According to HSE06 (partly with r2SCAN force constants) + T-matrix and Boltzmann transport, a Cl substitutional on O in cassiterite (SnO₂) (+1 charge state, excluding phonon scattering by free carriers, isotropic average) (remark: the same calculation in r2SCAN missed its lab check on dopants that give free carriers; the defect's scattering is probably a little low; rough, as an atom is too loosely held to be harmonic) has a threshold defect concentration (lowering the lattice thermal conductivity at 300 K by 10%) of 4.2e+19 cm⁻³ and a threshold defect concentration (lowering the lattice thermal conductivity at 300 K by 50%) of 5.9e+20 cm⁻³.